Computed values

| Crystal | Symmetry | System | Theory | Remark | Result |
|---|---|---|---|---|---|
| MoRh | P4/mmm | -2.4% biaxial strain in the (001) plane | OFR2 | - | electronic density of states near the Fermi level (within about 0.2 eV) 0.553 states/eV per atom; mean Fermi speed 7.185 10⁵ m/s; strain-induced change in total energy 27.88 meV atom⁻¹; mean in-plane stress σ∥ (positive = tensile) -13.12 GPa |
| PdCuSn6 | P-1 | - | SOGGA | - | electronic density of states near the Fermi level (within about 0.2 eV) 0.410 states/eV per atom |
| RuAgCu2 | P2/m | keeping the NiAgCu2 lattice | r2SCAN | - | electronic density of states near the Fermi level (within about 0.2 eV) 0.587 states/eV per atom; mean Fermi speed 4.171 10⁵ m/s |
| TaMoW2 | Fm-3m | - | vdW-DF2 | - | electronic density of states near the Fermi level (within about 0.2 eV) 0.451 states/eV per atom; Voigt–Reuss–Hill shear modulus 100.9 GPa; Young's modulus (Voigt–Reuss–Hill average) 264.8 GPa; C11 390.5 GPa; C12 157.2 GPa; C44 91.58 GPa |
| In5NAs4 | I4/mmm | - | HSE06 | - | electronic density of states near the Fermi level (within about 0.2 eV) 0.331 states/eV per atom |
| Ni2W2Si3Ge | P4mm | - | PBEsol | - | electronic density of states near the Fermi level (within about 0.2 eV) 0.742 states/eV per atom |
| TiRhPdGa | F-43m | - | HSE06 | - | electronic density of states near the Fermi level (within about 0.2 eV) 0.562 states/eV per atom; mean Fermi speed 4.479 10⁵ m/s |
| InCu2Sb | P4/mmm | - | PBEsol | - | electronic density of states near the Fermi level (within about 0.2 eV) 0.444 states/eV per atom; mean Fermi speed 9.646 10⁵ m/s |
| SnPt2S2Se4 | Cm | - | LDA | doubtful: it relaxed to a cell whose proportions differ from the given one's by over 8% | electronic density of states near the Fermi level (within about 0.2 eV) 0.100 states/eV per atom |
| Sn2ZrS3Te3 | P3m1 | - | LDA | - | electronic density of states near the Fermi level (within about 0.2 eV) 0.269 states/eV per atom |
| Ca2PtSn | Cmc21 | - | LDA | - | electronic density of states near the Fermi level (within about 0.2 eV) 0.310 states/eV per atom |
| AlAuB4 | P6/mmm | - | PBEsol | - | electronic density of states near the Fermi level (within about 0.2 eV) 0.139 states/eV per atom |
| YHfFe2CGe2 | Cm | - | LDA | - | electronic density of states near the Fermi level (within about 0.2 eV) 0.515 states/eV per atom |
| Fe4Ni3Pt2 | Imm2 | - | r2SCAN | - | electronic density of states near the Fermi level (within about 0.2 eV) 0.722 states/eV per atom; spin polarisation in the vicinity of the Fermi level -61.52 %; largest local magnetic moment (spin contribution) 3.181 μB |
| RuSe4 | C2/m | - | r2SCAN | - | electronic density of states near the Fermi level (within about 0.2 eV) 0.274 states/eV per atom |
| Li8Ge | I4/mmm | - | HSE06 | - | electronic density of states near the Fermi level (within about 0.2 eV) 0.248 states/eV per atom |